Calculated properties

GGA-PBEsol gives the (0001) surface of Mg2Ga (P63/mmc) (7.2 Å film) a work function of 3.9 eV. optB88-vdW gives the (001) surface of Sc2CuS (Cmcm) (11.2 Å film) a work function of 3.1 eV.